First-principles data

Interstitial C next to interstitial H in diamond cubic Si [Fd-3m] (charge 0, spin 1/2, about C1 symmetry, nucleus: C with 1 H at 1.10 Å and 3 Si at 1.84 to 1.91 Å, part of the defect, 1.84 Å from the atom with the most spin) was studied in PBEsol on HSE06 geometries, where its integrated spin magnetization in the atom's Voronoi volume equals 0.012 electrons.